oxygen-vacancy–hydrogen complex near the interface of a-SiO<sub>2</sub>-capped β-Ga<sub>2</sub>O<sub>3</sub>(-201), 1.0 Å from interface 1 on the β-Ga<sub>2</sub>O<sub>3</sub> side by DFT (r2SCAN) (remark: one site in one model; not checked against measurements) → energy released on binding a free H atom, with the defect in charge state +1 both before and after 3.87 eV, binding energy (positive if bound) relative to a free H atom (Fermi level at the CBM of β-Ga2O3) 3.40 eV